Zn₃Cu₂Au₄, slab model of the (001) surface, about 12 Å thick (on the ordered crystal's own axes), with Cd for the outermost Au by PBEsol -> electron work function 4.21 eV
Ni₂CoMoSi₅(100) surface (No. 119), 7.5 Å film by LDA -> electron work function 4.72 eV
AgAuMg₂(110) surface (No. 225), 18.5 Å film by LDA -> electron work function 4.33 eV
HfZrAg2 (P4mm), (110) surface, 7.3 Å film by v2-sregTM -> electron work function 4.23 eV